Calculated properties

We ran r2SCAN on a (110)-oriented surface of tetragonal Ta₅As₄ (I4/m) and found that its work function is 4.02 eV.

When CdTe, doped with 10^16.75 cm⁻³ Li, grown at 1000 °C with anion share 0.8 is calculated with HSE (33% exchange) with PBEsol spin-orbit shift, the acceptor level is 0.0498 eV.